Calculated properties

| compound | case | theory | remark | energy change on moving the solute from an interstitial site in bulk Cu to the most stable segregation site [eV] |
|---|---|---|---|---|
| C solute atom at a CSL interface of Cu(111) and W(110) | A = 1.11 nm² per solute, coincidence lattice of 10:8 surface meshes, azimuthal rotation 5.3°, W strained by -0.3% and -2.3% | GGA-PBEsol | not checked against measurements; an idealized interface, with no sites tried inside the W | -1.86 |
| H segregant at the N-terminated Cu(111)/WC-type TaN(0001) coincidence interface | one solute atom per 0.66 nm², with TaN strained -0.6% and -0.6% to fit a 4:3 surface-cell match at 30° rotation | RPBE | not checked against measurements; an idealized interface, with no sites tried inside the TaN | -0.58 |